Calculated properties

Within GW (G0W0@PBEsol), hexagonal ordered ScGa₀.₅Al₀.₅O₃ (space group P6̄m2) is found to have a calculated Eg^dir of 5.330 eV.